Calculated properties

According to r²SCAN+rVV10, NbTe2 (R3m) has an EFG V_zz (Nb) of -7.64 ×10²¹ V/m², a quadrupole asymmetry parameter for niobium of 0.00, a size of the Nb NMR quadrupolar coupling C_Q of 59.1 MHz and a Nb NQR frequency ν_NQR (highest line) of 9.85 MHz.